compound	space group	functional	net magnetic moment μ [Bohr magnetons per atom]
yttrium aluminum chloride YAlCl	P-3m1, trigonal	r²SCAN+rVV10	0.00
AlB2-type tantalum diboride	-	DFT (LDA)	0.00
Zn16AsS15	I-43m	DFT-HSE06	0.00
D022 TaNi3	-	r²SCAN+rVV10	0.00
iron silicide FeSi31	I-43m, cubic	DFT-r2SCAN	0.00
ScAu4 intermetallic	I4/m, tetragonal	DFT-r2SCAN	0.00
zincblende gallium bismuthide	-	DFT-r2SCAN	0.00
HfAu2Zn intermetallic	Fm-3m, cubic	r²SCAN+rVV10	0.00
lanthanum tin telluride La2SnTe	P4/mmm, tetragonal	r²SCAN+rVV10	0.00
CeMg2Ga2 intermetallic	P4/mmm, tetragonal	DFT-r2SCAN	0.00
lanthanum osmium boride LaOs4B4	P4_2/n, tetragonal	r²SCAN+rVV10	0.00
La2SbTe	P4/mmm, tetragonal	r²SCAN+rVV10	0.00
SrGaGeH	P3m1, trigonal	r²SCAN+rVV10	0.00
yttrium gallium chloride YGaCl	P-3m1, trigonal	r²SCAN+rVV10	0.00
AcMg2Ga2	P4/mmm	DFT-r2SCAN	0.00